Computed values

BaCd2O3 (#71) / r²SCAN / computed minimum direct energy gap: 1.086 eV
Ba4As2HBr (#166) / DSH / computed minimum direct energy gap: 2.575 eV
KLi2F3 (#71), -0.8% biaxial strain in the (010) plane / HSE / computed minimum direct energy gap: 9.429 eV / ΔE vs. the undeformed cell: 0.374 meV atom⁻¹ / average in-plane stress (σ_xx + σ_yy)/2 (tensile > 0): -0.656 GPa
HfTi2Ru3Al6 (#44) / MS2 / computed minimum direct energy gap: 0.292 eV